Calculated properties

Task: estimate the DFT-LDA result for Sc-substituted polar orthorhombic ZrO2 with Sc on 6.25% of cation sites and 1.56% of the O sites vacant to compensate it (epitaxial constraint: polar phase (001), biaxial strain -2%, orientation of lowest energy for this phase, 1 SQS, Zr30Sc2O63) (remark: not checked against measurements).
Answer: shortest edge of the pseudocubic cell 4.915 Å, middle edge of the pseudocubic cell 5.097 Å and longest edge of the pseudocubic cell 5.228 Å

Q: What does DFT (PBEsol) give for Mg-substituted polar orthorhombic ZrO2 with Mg on 3.12% of cation sites and 1.56% of the O sites vacant to compensate it (epitaxial constraint: polar phase (001), biaxial strain -3%, orientation of lowest energy for this phase, 1 SQS, Zr31MgO63) (remark: not checked against measurements)?
A: The shortest edge of the pseudocubic cell is 4.897 Å, the middle edge of the pseudocubic cell is 5.090 Å and the longest edge of the pseudocubic cell is 5.310 Å.

Task: estimate the r2SCAN+rVV10 result for monoclinic (P21/c) HfO2 with La on 3.12% of the cation sites and Nb on 3.12% of the cation sites (stress-free, one quasi-random Hf30LaNbO64 cell) (remark: not checked against measurements).
Answer: shortest edge of the pseudocubic cell 5.106 Å, middle edge of the pseudocubic cell 5.202 Å and longest edge of the pseudocubic cell 5.262 Å

Q: What does DFT (PBEsol) give for the tetragonal polymorph of HfO2 (P42/nmc) (in-plane lattice fixed to the polar phase's (001) plane at 0% biaxial strain, most stable orientation of this phase) (remark: not checked against measurements)?
A: The shortest edge of the pseudocubic cell is 5.018 Å, the middle edge of the pseudocubic cell is 5.044 Å and the longest edge of the pseudocubic cell is 5.228 Å.

Q: What does DFT (r2SCAN) give for antipolar o-HfO2 (Pbca) with 6.25% of cation sites occupied by Y and 6.25% by Ta (σ = 0, single SQS configuration, Hf28Y2Ta2O64) (remark: not checked against measurements)?
A: The shortest edge of the pseudocubic cell is 5.019 Å, the middle edge of the pseudocubic cell is 5.074 Å and the longest edge of the pseudocubic cell is 5.235 Å.

Task: estimate the DFT-LDA result for monoclinic (P21/c) ZrO2 with Ga on 6.25% of the cation sites and compensating vacancies on 1.56% of the O sites (clamped to the polar phase's (001) plane at +2% biaxial strain, in its own lowest orientation, one quasi-random Zr30Ga2O63 cell) (remark: not checked against measurements).
Answer: shortest edge of the pseudocubic cell 5.098 Å, middle edge of the pseudocubic cell 5.107 Å and longest edge of the pseudocubic cell 5.301 Å

Q: What does DFT (PBEsol) give for the tetragonal (P42/nmc) phase of ZrO2 with cation-site Gd on 12.5% of cation sites and anion-site F on 6.25% of anion sites (σ = 0, single SQS configuration, Zr28Gd4O60F4) (remark: not checked against measurements; the tetragonal cell is distorted, and is tetragonal only on average)?
A: The shortest edge of the pseudocubic cell is 5.127 Å, the middle edge of the pseudocubic cell is 5.128 Å and the longest edge of the pseudocubic cell is 5.212 Å.

Q: What does DFT-LDA give for the non-polar Pbcn phase of HfO2 with 6.25% of the cations replaced by In and 6.25% by Ta (σ = 0, single SQS configuration, Hf28In2Ta2O64) (remark: not checked against measurements)?
A: The shortest edge of the pseudocubic cell is 4.872 Å, the middle edge of the pseudocubic cell is 5.148 Å and the longest edge of the pseudocubic cell is 5.655 Å.

Task: estimate the r2SCAN+rVV10 result for Ce-doped antipolar orthorhombic Pbca ZrO2 with 6.25% of the cation sites occupied by Ce (epitaxial constraint: polar phase (111), biaxial strain 0%, orientation of lowest energy for this phase, 1 SQS, Zr30Ce2O64) (remark: not checked against measurements).
Answer: shortest edge of the pseudocubic cell 5.073 Å, middle edge of the pseudocubic cell 5.108 Å and longest edge of the pseudocubic cell 5.279 Å

Task: estimate the DFT-LDA result for Hf0.5Zr0.5O2:Al,Sc (antipolar Pbca, Al = 6.25% of cations, Sc = 6.25% of cations, compensating V_O = 3.12% of O sites) (σ = 0, single SQS configuration, Hf14Zr14Al2Sc2O62) (remark: not checked against measurements).
Answer: shortest edge of the pseudocubic cell 4.969 Å, middle edge of the pseudocubic cell 5.000 Å and longest edge of the pseudocubic cell 5.135 Å

Q: What does r2SCAN+rVV10 give for Pbca HfO2 doped with Ta on 12.5% of cation sites, charge-compensated by vacancies on 3.12% of cation sites (σ = 0, single SQS configuration, Hf27Ta4O64) (remark: not checked against measurements)?
A: The shortest edge of the pseudocubic cell is 4.969 Å, the middle edge of the pseudocubic cell is 5.038 Å and the longest edge of the pseudocubic cell is 5.203 Å.

Q: What does DFT (r2SCAN) give for tetragonal (P42/nmc) HfO2 co-doped with La on 12.5% and Ce on 6.25% of the cation sites, with compensating vacancies on 3.12% of the O sites (σ = 0, single SQS configuration, Hf26La4Ce2O62) (remark: not checked against measurements; the tetragonal cell is distorted, and is tetragonal only on average)?
A: The shortest edge of the pseudocubic cell is 5.142 Å, the middle edge of the pseudocubic cell is 5.191 Å and the longest edge of the pseudocubic cell is 5.291 Å.

Q: What does DFT (PBEsol) give for Y-doped m-ZrO2 (P21/c), 6.25 cat% Y, with 1.56% compensating O vacancies (epitaxial constraint: polar phase (001), biaxial strain +2%, orientation of lowest energy for this phase, 1 SQS, Zr30Y2O63) (remark: not checked against measurements)?
A: The shortest edge of the pseudocubic cell is 5.167 Å, the middle edge of the pseudocubic cell is 5.174 Å and the longest edge of the pseudocubic cell is 5.371 Å.

Q: What does DFT (PBEsol) give for La-doped m-HfO2 (P21/c), 18.8 cat% La, with 4.69% compensating O vacancies (σ = 0, single SQS configuration, Hf26La6O61) (remark: not checked against measurements)?
A: The shortest edge of the pseudocubic cell is 5.211 Å, the middle edge of the pseudocubic cell is 5.258 Å and the longest edge of the pseudocubic cell is 5.342 Å.

Task: estimate the r2SCAN+rVV10 result for Mg-doped m-HfO2 (P21/c), 9.38 cat% Mg, with 4.69% compensating O vacancies (σ = 0, single SQS configuration, Hf29Mg3O61) (remark: not checked against measurements).
Answer: shortest edge of the pseudocubic cell 5.111 Å, middle edge of the pseudocubic cell 5.124 Å and longest edge of the pseudocubic cell 5.268 Å

Task: estimate the DFT (PBEsol) result for aluminum and tantalum co-doped tetragonal-phase Hf0.5Zr0.5O2 (P42/nmc), at 6.25% and 6.25% of cation sites, respectively (epitaxial constraint: polar phase (001), biaxial strain +2%, orientation of lowest energy for this phase, 1 SQS, Hf14Zr14Al2Ta2O64) (remark: not checked against measurements; the tetragonal cell is distorted, and is tetragonal only on average).
Answer: shortest edge of the pseudocubic cell 5.020 Å, middle edge of the pseudocubic cell 5.096 Å and longest edge of the pseudocubic cell 5.348 Å

Q: What does r2SCAN+rVV10 give for vacancy-compensated Ca-doped Hf0.5Zr0.5O2 in the antipolar Pbca structure, 3.12% Ca on cation sites, 1.56% V_O on O sites (σ = 0, single SQS configuration, Zr16Hf15CaO63) (remark: not checked against measurements)?
A: The shortest edge of the pseudocubic cell is 5.016 Å, the middle edge of the pseudocubic cell is 5.088 Å and the longest edge of the pseudocubic cell is 5.246 Å.

Q: What does DFT (r2SCAN) give for tetragonal (P42/nmc) Hf0.5Zr0.5O2 with Ce on 6.25% of the cation sites (stress-free, one quasi-random Hf15Zr15Ce2O64 cell)?
A: The shortest edge of the pseudocubic cell is 5.097 Å, the middle edge of the pseudocubic cell is 5.101 Å and the longest edge of the pseudocubic cell is 5.232 Å.

Task: estimate the DFT-LDA result for antipolar orthorhombic (Pbca) ZrO2 with Y on 12.5% of the cation sites, Ti on 6.25% of the cation sites and compensating vacancies on 3.12% of the O sites (stress-free, one quasi-random Zr26Y4Ti2O62 cell) (remark: not checked against measurements).
Answer: shortest edge of the pseudocubic cell 5.019 Å, middle edge of the pseudocubic cell 5.072 Å and longest edge of the pseudocubic cell 5.206 Å

Task: estimate the DFT (PBEsol) result for Hf0.5Zr0.5O2:Si (Pca2₁, Si on 6.25% of cation sites) (epitaxial constraint: polar phase (111), biaxial strain -1%, orientation of lowest energy for this phase, 1 SQS, Hf15Zr15Si2O64) (remark: not checked against measurements).
Answer: shortest edge of the pseudocubic cell 4.983 Å, middle edge of the pseudocubic cell 5.012 Å and longest edge of the pseudocubic cell 5.270 Å

Q: What does DFT-LDA give for monoclinic (P21/c) HfO2 with Ce on 6.25% of the cation sites (clamped to the polar phase's (111) plane at +2% biaxial strain, in its own lowest orientation, one quasi-random Hf30Ce2O64 cell) (remark: not checked against measurements)?
A: The shortest edge of the pseudocubic cell is 4.918 Å, the middle edge of the pseudocubic cell is 5.064 Å and the longest edge of the pseudocubic cell is 5.286 Å.

Task: estimate the DFT (PBEsol) result for HfO2 in the monoclinic P21/c phase with cation-site fractions of 6.25% La and 3.12% Ce and a compensating O-site vacancy fraction of 1.56% (σ = 0, single SQS configuration, Hf29La2CeO63) (remark: not checked against measurements).
Answer: shortest edge of the pseudocubic cell 5.136 Å, middle edge of the pseudocubic cell 5.221 Å and longest edge of the pseudocubic cell 5.287 Å

Q: What does DFT (r2SCAN) give for Ti-doped m-HfO2 (P21/c), 12.5 cat% Ti (epitaxial constraint: polar phase (111), biaxial strain -2%, orientation of lowest energy for this phase, 1 SQS, Hf28Ti4O64) (remark: not checked against measurements; the monoclinic phase is strongly distorted)?
A: The shortest edge of the pseudocubic cell is 5.007 Å, the middle edge of the pseudocubic cell is 5.115 Å and the longest edge of the pseudocubic cell is 5.338 Å.

Task: estimate the r2SCAN+rVV10 result for Ca-substituted polar orthorhombic ZrO2 with Ca on 3.12% of cation sites and 1.56% of the O sites vacant to compensate it (epitaxial constraint: polar phase (111), biaxial strain -1%, orientation of lowest energy for this phase, 1 SQS, Zr31CaO63) (remark: not checked against measurements).
Answer: shortest edge of the pseudocubic cell 5.049 Å, middle edge of the pseudocubic cell 5.087 Å and longest edge of the pseudocubic cell 5.250 Å